Simulation summary

- Sr3Ga4(100) surface in Immm, slab thickness = 10.7 Å: SOGGA WF 3.0 eV
- Sc3TlB in Pm-3m, neutral vacant scandium site (Va_{Sc}), 35-atom supercell, elemental reference states: DFT (PBEsol) defect formation energy 3.8 eV